Computed values

At the DFT-r2SCAN level, Ba2CoAgC (barium cobalt silver carbide) [No. 123] shows a formation energy of 0.1 eV/atom.
At the optPBE-vdW level, the W-Pt-Al compound W6PtAl [No. 200] shows a formation energy of 0.0 eV/atom.
At the r2SCAN+D3(BJ) level, Cd2Mg2SeTe3 [No. 160] (remark: doubtful: it includes the strain energy of another functional's geometry) shows a formation energy of -0.8 eV/atom.
At the DFT (LDA) level, SnGeO3 [R3] (remark: doubtful: it includes the strain energy of another functional's geometry) shows a formation energy of -1.7 eV/atom.
According to GAM, the Hf-Ti-Sn compound HfTi2Sn [No. 47] has a formation energy of -0.2 eV/atom.
At the DFT (LDA) level, the V-Mn-Al compound VMnAl [No. 107] shows a formation energy of -0.3 eV/atom.
At the DFT-PBEsol level, Sr2CuS3 (strontium copper sulfide) [No. 71] shows a formation energy of -1.5 eV/atom.
At the PET-MAD-S 1.6 (machine-learned potential) level, the Nb-Ru compound NbRu7 [No. 42] shows a formation energy of -0.1 eV/atom.